According to GGA-PBEsol, a single In adatom on the Mo(110) surface (remark: the same calculation in r2SCAN+rVV10 missed its lab check on metal adatoms) has an adsorption energy referenced to the isolated gas-phase atom (negative if bound) of -3.331 eV. According to RPBE, a single Au adatom on the Ti(0001) surface (remark: the same calculation in r2SCAN+rVV10 missed its lab check on metal adatoms) has an adsorption energy referenced to the isolated gas-phase atom (negative if bound) of -3.646 eV. According to GGA-PBEsol, an individual Hf adatom on the (0001) face of hafnium (remark: the same calculation in r2SCAN+rVV10 missed its lab check on metal adatoms) has an adsorption energy referenced to the isolated gas-phase atom (negative if bound) of -5.564 eV. According to HSE06+D3(BJ)//r2SCAN+rVV10, a single C atom adsorbed on clean GaN(10-10) (remark: not checked against measurements; the adatom is metastable, as it's lower once it enters or rearranges the surface) has an adsorption energy referenced to the isolated gas-phase atom (negative if bound) of -4.861 eV. At the RPBE level, a single In adatom on Cu(111) (remark: the same calculation in r2SCAN+rVV10 missed its lab check on metal adatoms) shows an adsorption energy referenced to the isolated gas-phase atom (negative if bound) of -2.170 eV. At the r2SCAN+rVV10 level, a single Rh adatom on one layer of pseudomorphic Rh on Ir(111) (remark: this method missed its lab check on metal adatoms; the program warned about an electronic state; functionals disagree on its spin; the added element's arrangement is assumed) shows an adsorption energy referenced to the isolated gas-phase atom (negative if bound) of -4.159 eV. At the rev-vdW-DF2 level, a single N atom adsorbed on the pristine β-Mo2N(001) surface (remark: not checked against measurements) shows an adsorption energy referenced to the isolated gas-phase atom (negative if bound) of -6.310 eV. At the GGA-PBEsol level, a single Cu adatom on graphene under 3% of biaxial tension (remark: the same calculation in r2SCAN+rVV10 missed its lab check on metal adatoms) shows an adsorption energy referenced to the isolated gas-phase atom (negative if bound) of -0.695 eV. At the GGA-PBEsol level, a single Au adatom on Pd(111) (remark: the same calculation in r2SCAN+rVV10 missed its lab check on metal adatoms) shows an adsorption energy referenced to the isolated gas-phase atom (negative if bound) of -3.155 eV. According to GGA-PBEsol, an adsorbed Ir monomer on two Ir monolayers grown pseudomorphically on Rh(111) (remark: the same calculation in r2SCAN+rVV10 missed its lab check on metal adatoms; functionals disagree on its spin; the added element's arrangement is assumed) has an adsorption energy referenced to the isolated gas-phase atom (negative if bound) of -6.121 eV. According to r2SCAN+rVV10, an individual copper atom adsorbed on the (110) surface of tungsten under an equibiaxial compressive strain of 3% (remark: this method missed its lab check on metal adatoms) has an adsorption energy referenced to the isolated gas-phase atom (negative if bound) of -3.857 eV. According to rev-vdW-DF2, a single Mo adatom on monolayer MoS2 under 1.5% of biaxial tension (remark: the same calculation in r2SCAN+rVV10 missed its lab check on metal adatoms; the adatom is metastable, as it's lower once it enters or rearranges the surface) has an adsorption energy referenced to the isolated gas-phase atom (negative if bound) of -1.838 eV. At the r2SCAN+rVV10 level, a single O adatom on the Co(0001) surface (remark: not checked against measurements) shows an adsorption energy referenced to the isolated gas-phase atom (negative if bound) of -5.671 eV. According to GGA-PBEsol, an isolated Cu adatom on Ru(0001) under 3% biaxial tensile strain (remark: the same calculation in r2SCAN+rVV10 missed its lab check on metal adatoms) has an adsorption energy referenced to the isolated gas-phase atom (negative if bound) of -3.676 eV. At the r2SCAN+rVV10 level, a single Rh adatom on bare GaAs(110) (remark: this method missed its lab check on metal adatoms; it lies within the top layers, so is no ordinary adatom) shows an adsorption energy referenced to the isolated gas-phase atom (negative if bound) of -4.508 eV. At the r2SCAN+rVV10 level, a single Ru adatom on Ta(110) with Ir in a quarter of its top layer (remark: this method missed its lab check on metal adatoms; the added element's arrangement is assumed) shows an adsorption energy referenced to the isolated gas-phase atom (negative if bound) of -6.302 eV. At the RPBE level, a single sulfur adatom on the clean tantalum-terminated (0001) surface of θ-TaN (remark: not checked against measurements) shows an adsorption energy referenced to the isolated gas-phase atom (negative if bound) of -6.432 eV. At the rev-vdW-DF2 level, a single Cu atom adsorbed on clean MgO(100) (remark: the same calculation in r2SCAN+rVV10 missed its lab check on metal adatoms) shows an adsorption energy referenced to the isolated gas-phase atom (negative if bound) of -1.046 eV. At the rev-vdW-DF2 level, a single Nb adatom on bare TiN(100) (remark: the same calculation in r2SCAN+rVV10 missed its lab check on metal adatoms; the program warned about an electronic state) shows an adsorption energy referenced to the isolated gas-phase atom (negative if bound) of -3.887 eV. According to rev-vdW-DF2, one Cu atom adsorbed on clean p(2×2)-reconstructed Si(100) with asymmetric dimers (remark: the same calculation in r2SCAN+rVV10 missed its lab check on metal adatoms; the adatom is metastable, as it's lower once it enters or rearranges the surface) has an adsorption energy referenced to the isolated gas-phase atom (negative if bound) of -2.877 eV. According to HSE06+D3(BJ)//r2SCAN+rVV10, a single Ru adatom on monolayer h-BN (remark: the same calculation in r2SCAN+rVV10 missed its lab check on metal adatoms) has an adsorption energy referenced to the isolated gas-phase atom (negative if bound) of -0.769 eV.